| formula | case | functional | result |
|---|---|---|---|
| gaseous SiH4 | name: silane | ωB97M-V//ωB97X-D3(BJ) | positive-ion energy change on relaxing from the neutral's geometry (ion undergoes rearrangement) -1.64 eV |
| gaseous TiCp(NH2) | name: amido(cyclopentadienyl)titanium | ωB97M-V//ωB97X-D3(BJ) | cation relaxation energy (E_relaxed − E_neutral geometry) -0.12 eV |